Calculated properties

polar orthorhombic (Pca21) ZrO2 with Sc on 3.12% of the cation sites and Ta on 3.12% of the cation sites, no applied stress, random alloy modelled by one Zr30ScTaO64 SQS, single-domain, axis convention: 1 the longest axis, 3 parallel to P on the fluorite-referenced branch by DFT-PBEsol (remark: not checked against measurements) -> piezoelectric coefficient d33 -2.4 pm/V, piezoelectric coefficient d31 -2.6 pm/V, piezoelectric coefficient d32 -3.0 pm/V, piezoelectric coefficient d15 -3.3 pm/V, piezoelectric coefficient d24 9.5 pm/V, thin-film piezoelectric coefficient d33,f along c, substrate-clamped -4.25 pm/V